Calculated properties

Tl2VCS in P-6m2, (11-20) surface, 5.2 Å film
functional: DFT (PBEsol)
mean distance to the nearest neighbour: 2.325 Å
distance between the film's outermost nuclei: 4.254 Å
shortest distance between two atoms: 1.797 Å

magnesium cadmium zinc oxide Mg2CdZnO4 in Pm, neutral Mg on the Zn site, 32-atom cell
functional: PBE0@PBE
calculated widest gap near the Fermi level: 3.524 eV
calculated gap between filled and empty levels: 3.524 eV

copper thallium selenide Cu2TlSe2 in I4/mmm, (101) facet, 7.3 Å film
functional: DFT (PBEsol)
mean distance to the nearest neighbour: 2.515 Å
distance between the film's outermost nuclei: 6.515 Å
shortest distance between two atoms: 2.309 Å

Al4As3Ga4P5 in Cm, neutral As on the P site (site 1 of 5), 32-atom cell
functional: DFT (r2SCAN)
mean outward shift of the defect site's first shell of neighbours: 0.054 Å
largest shift of a host atom: 0.073 Å